Task: estimate the r2SCAN result for half-Heusler LiMgP (F-43m).
Answer: relative energy of the ZrBeSi-type form 191 meV per atom

Task: estimate the r2SCAN result for half-Heusler MgPtSb.
Answer: relative energy of the ZrBeSi-type form 348 meV per atom